DFT results

- wurtzite gallium nitride, Mn–H defect pair (Mn_Ga–H_i), charge +1, spin 2, about Cs symmetry, nucleus: Ga with 4 N at 1.94 to 2.02 Å, 4.45 Å from the atom with the most spin: PBEsol on HSE06 geometries quadrupole coupling eQVzz/h of ⁶⁹Ga 18.1 MHz, net spin on the atom (in its Voronoi cell) 0.019 electrons